DFT results

| crystal | space group | case | functional | calculated min. direct gap [eV] |
|---|---|---|---|---|
| Sb2S2Te | R-3m | +1.5% biaxial strain in the (0001) plane, other dimensions held | rev-vdW-DF2 | 0.731 |